First-principles data

HSE06 gives tetragonal SrNiRuGe2 (I-4m2) ((001) in-plane biaxial strain of +1.5%) a cell volume per atom of 18.6 A^3/atom.
r2SCAN+SOC gives orthorhombic Ta2NbB4 (Immm) a cell volume per atom of 10.3 A^3/atom.